- 4H-silicon carbide, Co incorporated on the Si sublattice, at a hexagonal (h) Si lattice site, total spin moment 1 μB in the 0 charge state and 2 μB in the -1 charge state, a metastable rather than ground state in the -1 charge state: r²SCAN (remark: such values missed their lab check) emission width at 0 K (electron capture at charge 0) 0.37 eV, emission width at 0 K (hole capture at charge -1) 0.35 eV
- isolated neutral Ar–Ga atom pair, lowest-energy state found, separate α and β spatial orbitals: scalar-relativistic r²SCAN expectation value of S² (0.5 Å apart) 0.76, expectation value of S² (0.6 Å apart) 0.77, expectation value of S² (0.7 Å apart) 0.76, expectation value of S² (0.8 Å apart) 0.76, expectation value of S² (0.9 Å apart) 0.76, expectation value of S² (1 Å apart) 0.76
- reaction Ti(N(CH3)2)2(NH2)* → Ti(N(CH3)2)2(NH)* + H* on N/Ti-terminated TiN(100): rev-vdW-DF2 (remark: this method missed its lab check) activation barrier from the adsorbed reactant 0.90 eV
- gaseous SeOF4, name: tetrafluorooxoselenium: ωB97M-V without VV10//ωB97X-D3(BJ) (remark: not checked against measurements) mean static electronic polarizability 5.42 Å³